Compound & Symmetry & Case & Functional & Remark & Result \\
\hline
underdense amorphous InGaZnO4 of density 4.75 g/cm³ & - & In atom (bonded to 5 O at 2.08 to 2.31 Å), melt-quench model no. 1, without defects & r²SCAN with semicore states & such values missed their lab check, which had only other elements; a learned potential made the glass & ¹¹⁵In C_Q -209 MHz \\
RhH(PF3)3* on P-precovered Rh(111), 5.1 P nm⁻² & - & 1.57 nm² surface supercell & RPBE//rev-vdW-DF2 & the same calculation in rev-vdW-DF2 missed its lab check on clean surfaces & formation energy ΔEf with respect to solid rhodium and gaseous HF, PH3 and H2 -3.83 eV; change in adsorption energy relative to the clean surface (positive = weaker binding) 1.14 eV \\
methylated amorphous SiO2 with 2.8 × 10¹⁴ Si-CH3/cm² and 1.4 × 10¹⁴ OH/cm² (SiOCH model) & - & reaction BuNH2 → C4H10N* + H* (by N-H scission, opening one of the surface's Si-O bonds; BuNH2 = butylamine), 1.45 nm² supercell, gas pressure 10 Pa & transition-state theory on HSE06-D3(BJ)//r²SCAN+rVV10 & r2SCAN+rVV10 missed its lab check on sticking probabilities; a lower path may exist; one patch of a glass that a learned potential made; the slab may have a lower form; with estimated vibrations & log10 k_fwd (k_fwd in s⁻¹, adsorbed reactant) at 250 °C -3.5 \\
CO adsorbed on Si0.5Ge0.5(100), with OH on each dimer's Si and H on its Ge, on alternate sides of the row & - & coverage 0.82 per nm², intact & r²SCAN+rVV10 & not checked against measurements; one random arrangement of the alloy; at best metastable, as a reacted form is lower in r2SCAN+rVV10 & E_ads (negative for stable adsorption) -0.22 eV \\
dissociative electron attachment to gas-phase SbS2 yielding SbS⁻ + S & - & - & PBE0-D3(BJ)//ωB97X-D3(BJ) & not checked against measurements & thermochemical threshold Eth(0 K) 0.76 eV \\
4-atom Al cluster on Ru(0001), with a full layer of H in fcc hollows & - & minimum-energy configuration found, non-reacted with the surface & DFT-PBEsol & the same calculation in r2SCAN+rVV10 missed its lab check; a larger cell may hold a lower, longer shape; rests on an intact structure that is metastable against reacting with the surface & binding energy per atom relative to isolated adatoms (positive = bound) 0.51 eV; adatom detachment energy (one atom, final state an isolated adatom) 0.53 eV; energy per metal atom referenced to the bulk phase of the metal 0.20 eV; cluster binding energy per atom with respect to atoms in vacuum (> 0 if bound) 3.61 eV \\
a-InGaZnO (In:Ga:Zn = 1:2:1) & - & O atom (bonded to 1 In and 2 Ga; 2.84 Å from the defect) at an O vacancy holding one H (charge -1; as H on metal; the missing O was bonded to 1 In, 2 Ga and 1 Zn; nearest metals Ga at 1.8 Å, In at 2.0 Å, In at 2.2 Å, Zn at 2.5 Å and In at 3.2 Å) & DFT-r2SCAN & such values missed their lab check; a learned potential made the glass; the structure isn't a minimum in HSE06; metals trap two of the electrons, and in HSE06 such forms are almost never as stable as charge +1 & nuclear quadrupole coupling constant C_Q of ¹⁷O 4.94 MHz; electric-field-gradient (EFG) asymmetry η 0.74 \\
surface reaction CHCHC(C)O(ads) + O(ads) → CCHC(C)O(ads) + OH(ads) on Mo(321) & - & - & harmonic transition-state theory on RPBE//rev-vdW-DF2 & - & log10 k_fwd (s⁻¹ per site, unit coverages) at 200 °C 0.5; log10 k_fwd (s⁻¹ per site, unit coverages) at 300 °C 2.7; log10 k_fwd (s⁻¹ per site, unit coverages) at 400 °C 4.3; common logarithm of the rate constant of the back reaction in s⁻¹ per site, at 300 °C and unit coverages 5.0 \\
cubic Ir & Fm-3m & freestanding (111) thin film (t = 1.11 nm), 5 atomic planes, ordered array of 7.8 N adatoms per nm² on the upper surface, at 300 K, current flow in the [10-1] direction & PBEsol on rescaled r²SCAN geometries & not checked against measurements & G_ball/W 20.6 G₀/nm; ballistic conductance per unit cross-sectional area 1.44 ×10¹⁵ S/m²; ratio of ballistic conductance per cross-sectional area to that of the bulk 0.706; bulk-normalized conductivity (CRTA, same τ as bulk) 0.460; ballistic conductance relative to the clean film along the same crystal direction 0.780 \\
amorphous HfO2 with 6.7 OH per nm², carrying the product of MoCl5 → MoCl4* + Cl* & - & H2 adsorbed, 1.19 nm² cell & transition-state theory on ωB97M-V//r²SCAN+rVV10 & not checked against measurements; one patch of a glass that a learned potential made & 450 °C rate constant for desorption as the intact molecule, as log10(k/s⁻¹) 13.1 \\
appearance of Cl⁺ from gaseous AlCl3(C2H4) under electron impact (co-products: AlCl2(C2H4) + 2 e⁻) & - & - & ωB97M-V//ωB97X-D3(BJ) & not checked against measurements & thermochemical threshold Eth(0 K) 17.45 eV \\
Cl-terminated Si(111) (one Cl per top-layer Si atom) & - & C atom (in CH3; bonded to 3 H, and to Si of the surface) of reacted AlMe3 (split into C2H6AlCl (with Cl from the slab, with no bond to the surface) and CH3 (on Si)), at a coverage of 0.87/nm² & r²SCAN on r²SCAN+rVV10 geometries & other products may be lower & C Bader charge (ground state) -0.86 e; Q_Bader of C (final state, incl. core-hole charge) -1.47 e; Bader electrons gained by the adsorbate upon core-hole creation (overestimates the charge transfer) 0.32 \\
the gas-phase oxidative addition RhCl(CO) + NH3 → RhH(NH2)Cl(CO) & - & - & ωB97X-D3(BJ) & - & Hirshfeld atomic charge on rhodium in reactant 1 0.40 e; reacting N-H bond distance in reactant 2 1.01 Å; Mayer bond order of the second reactant's reacting nitrogen–hydrogen bond 1.00; N Hirshfeld charge (reactant 2) -0.33 e \\
dissociation of adsorbed CHOH into HCO* and H* on Al-terminated Al3Ti(110) & - & - & optB88-vdW//rev-vdW-DF2 & not checked against measurements & reaction energy relative to isolated adsorbed species, without coadsorbate interactions -0.64 eV \\
amorphous Al2O3 surface bearing 7.2 OH groups per nm² & - & reaction Mo(CO)6 → Mo(CO)5* + CO at a full inhibitor layer of (dimethylamino)dimethyl(octyl)silane (bound by SiMe2(nOct)(NMe2) + H* → SiC10H23* + C2H7N; 2.7 per nm²), less one molecule per cell,, 1.11 nm² supercell, gas pressure 10 Pa & transition-state theory on r²SCAN+rVV10 & not checked against measurements; one patch of a glass that a learned potential made; the separated products may be too high; the slab has a lower form; with estimated vibrations & Arrhenius activation energy for desorption of the gaseous product at 250 °C 0.33 eV; log10(ν_des / s⁻¹) of the gaseous product at 250 °C 15.7; log10 k_des (k_des in s⁻¹) for the gaseous product at 250 °C 12.5 \\
copper interstitial in amorphous WN & - & optimized from starting points in the largest free-volume pockets, avg. over sites & DFT-r2SCAN & this method missed its lab check; a learned potential made the glass; other atoms move most in some hops; single hops understate the barrier to diffusion & minimum single-hop barrier 0.90 eV; saddle-point energy of the lowest-barrier hop relative to bulk Cu 1.80 eV \\
a 4-atom Co cluster on bare TiN(100) & - & lowest flat-lying form & r²SCAN+rVV10 & - & minimum Co-Co interatomic distance in the cluster 2.31 Å; minimum distance to surface N atoms 1.86 Å; Bader net charge on the supported cluster (positive = electron-deficient) -0.01 e; Hirshfeld net spin population N↑ − N↓ of the cluster 6.4 Bohr magnetons; adhesion energy relative to the free cluster frozen in its supported geometry (positive = bound) 6.29 eV \\
orthorhombic Ga & Cmcm & - & DFT-HSE06 & not checked against measurements; the lattice has imaginary phonons at 295 K in one or more functionals & G/A (ballistic) across (111) 1.09 ×10¹⁵ S/m²; ballistic conductance per area, mean over all planes 1.06 ×10¹⁵ S/m² \\
pseudomorphic Ag film on monolayer WSe2 & - & - & r²SCAN+rVV10 & - & epitaxial strain vs. relaxed fcc (111) of the film material (tension > 0) 14.4 % \\
hexagonal La2O3 & - & vacancy on the O sublattice, charge -1, spin 1/2, on the O site with 6 La at a mean 2.73 Å, about C3v symmetry, nucleus: La with 7 O at 2.31 to 2.75 Å, 3.98 Å from the atom with the most spin, mean of 3 alike & PBEsol on HSE06 geometries & hardly checked against measurements for such a metal; this charge is never the stable one; the defect's images may have set the spin's place; the orbital term is left out, and may be large; the isotropic part lacks core polarization & ¹³⁹La isotropic hyperfine coupling constant 13.3 MHz; axial component T of the ¹³⁹La A-tensor (A∥ = a_iso + 2T) 0.34 MHz \\
gas-phase dissociation IrCp(C2Me2)(CO) → IrCp(C2Me2) + CO & - & C2Me2: 2-butyne & r²SCAN-D4//ωB97X-D3(BJ) & not checked against measurements & D_0 1.40 eV \\
m-ZrO2(-111) hydroxylated with 4.5 bridging OH nm⁻² & - & reaction [C4H8O]H* + HfCl4 → [C4H8O]HfCl3* + HCl at a full inhibitor layer of butanal (bound by butanal + H* → C4H9O*; 3.0 per nm²), 1.33 nm² surface unit cell & HSE06-D3(BJ)//r²SCAN+rVV10 & not checked against measurements; an unconfirmed saddle & transition-state energy relative to the separated reactants -1.42 eV; activation energy from the adsorbed state 0.32 eV \\
HexSH adsorbed on bare α-MoO3(010) & - & molecularly adsorbed at 0.77 per nm² & HSE06-D3//r²SCAN+rVV10 & not checked against measurements; the gap nearly closes, so it's sensitive to the cell and method & E_ads (negative for stable adsorption) -0.57 eV \\
splitting of Co(CH2CHCH2)(CO)3* into Co(CO)3* and CH2CHCH2* on the CoSi2(111) surface with silicon as the outermost layer & - & - & RPBE//rev-vdW-DF2 & an adsorbed state has a lower form, perhaps behind a barrier; DFT didn't follow the whole path; the reactant is unbound in this method, so this means little & intrinsic activation energy of the surface step, from the adsorbed reactant 1.08 eV \\
dissociation of FeI(CO)3⁻ into Fe(CO)3⁻ and I in the gas phase & - & - & ωB97M-V//ωB97X-D3(BJ) & not checked against measurements; a ground state's spin is unsure & D(0 K) 3.73 eV \\
PtSi(011) surface step from PtF6* + SiI3* to PtF5* + SiFI3* (terminating layer Si, crystal axes b < a < c) & - & - & harmonic transition-state theory on optB88-vdW//rev-vdW-DF2 & the same calculation in rev-vdW-DF2 missed its lab check on barriers; a pose with a barely broken bond is lower; no saddle, as the path falls straight to the products; further bonds break past the saddle & log10 k_fwd (s⁻¹ per site, unit coverages) at 200 °C 13.0; log10 k_fwd (s⁻¹ per site, unit coverages) at 300 °C 13.1; log10 k_fwd (s⁻¹ per site, unit coverages) at 400 °C 13.1; common logarithm of the rate constant of the back reaction in s⁻¹ per site, at 300 °C and unit coverages 3.4 \\
Chevrel-phase Mo3Se4 & - & r2SCAN-relaxed structure & r²SCAN + SOC & - & resistivity–mean free path product for transport along a, constant-λ approximation 82.9 ×10⁻¹⁶ Ω m²; ρ₀λ product along c (constant mean free path approximation) 121 ×10⁻¹⁶ Ω m²; ρ×λ figure of merit (constant mean free path, from the isotropic average of the conductivity tensor) 92.5 ×10⁻¹⁶ Ω m² \\
a-InGaZnO (In:Ga:Zn = 1:3:6) & - & O atom (bonded to 1 Ga and 3 Zn at 1.86 to 2.46 Å), melt-quench model no. 4, without defects & HSE06 on r²SCAN geometries & such values missed their lab check; a learned potential made the glass & nuclear quadrupole coupling constant C_Q of ¹⁷O -3.19 MHz \\
the gas-phase reaction ScI2 → ScI + I & - & - & CCSD(T)//PBE0-D3(BJ) & not checked against measurements; a ground state's spin is unsure; the program warned about an electronic state & BDE_298 334.0 kJ mol⁻¹ \\
amorphous Si3N4 with surface densities of 4.3 NH2 and 4.3 NH per nm² & - & reaction [C4H10O3Si]H* + HfCp(NMe2)3 → [C4H10O3Si]Hf(C5H5)(NMe2)2* + HNMe2 (HfCp(NMe2)3 = (cyclopentadienyl)tris(dimethylamido)hafnium) at a full inhibitor layer of butyltrihydroxysilane (bound by Si(nBu)(OH)3 + NH2* → SiC4H11O3* + NH3; 3.4 per nm²), less one molecule per cell,, 1.16 nm² supercell, gas pressure 10 Pa & transition-state theory on optB88-vdW//r²SCAN+rVV10 & not checked against measurements; its edge-sharing tetrahedra may be unusually reactive; one patch of a glass that a learned potential made; the reference layer relaxed to a lower form; the slab has a lower form; with estimated vibrations & Arrhenius activation energy of the reaction from the adsorbed state at 250 °C 0.09 eV; log10 k_fwd (k_fwd in s⁻¹, adsorbed reactant) at 250 °C 10.3; log10 of the rate constant of the reverse reaction in s⁻¹ at 250 °C 8.2; log10 of the reaction probability per surface collision at 250 °C 0.0 \\
SiMe3F adsorbed on bare W(110) & - & molecularly adsorbed at 0.88 per nm² & vdW-DF2 & the same calculation in r2SCAN+rVV10 missed its lab check & E_ads (negative for stable adsorption) -0.45 eV \\
amorphous indium gallium oxide with an atomic In:Ga ratio of 3:1 & - & O vacancy (charge +1; the missing O was bonded to 2 In and 2 Ga; nearest metals Ga at 1.8 Å, Ga at 2.2 Å, In at 2.5 Å, In at 2.6 Å and In at 3.6 Å) & HSE06 on r²SCAN geometries & not checked against measurements; a learned potential made the glass; it may ionize in a larger cell; this form is never the stable one in HSE06 & standard deviation of the complete electron paramagnetic resonance line shape from hyperfine coupling to indium, gallium and hydrogen nuclei 97.4 mT; rms width of the whole ESR spectrum from In, Ga and H hyperfine coupling with the dominant nucleus omitted 28.3 mT; spin PR (fraction of the ~180-atom supercell) 0.029 \\